Formula & Case & Functional & Average length of the S–Cu bonds anchoring the molecules to the surface [Å] & Mean Bader charge summed over the atoms of a molecule's largest adsorbed fragment [e] & Change in the surface-normal dipole moment per cell compared with the uninhibited surface, positive if its positive end is on the vacuum side [e Å] \\
\hline
bare Cu(111) & full inhibitor layer of hexanethiol (bound by HexSH → C6H13S* + ½ H2), 1.48 nm² cell, 6.1 molecules per nm² & r2SCAN+rVV10 & 2.31 & -0.42 & 1.62 \\